Computed values

When Cs2LiVS4 (Fddd) is calculated with r2SCAN+rVV10, the mean Bader basin volume (Cs) is 38.5 Å³, the mean Bader basin volume (Li) is 3.5 Å³, the mean Bader basin volume (V) is 9.6 Å³ and the mean Bader basin volume (S) is 37.2 Å³.